Computed values

crystal  case  functional  remark  ¹⁷O quadrupole coupling C_Q (eQV_zz/h) [MHz]
non-crystalline In-Ga oxide of metal composition In:Ga = 2:1  O atom (bonded to 4 In; 3.41 Å from the defect) at an O vacancy (charge 0; the missing O was bonded to 2 In and 1 Ga; nearest metals Ga at 1.6 Å, In at 1.9 Å, In at 2.6 Å, Ga at 3.1 Å and In at 3.6 Å)  HSE06 on r2SCAN geometries  such values missed their lab check; a learned potential made the glass  1.58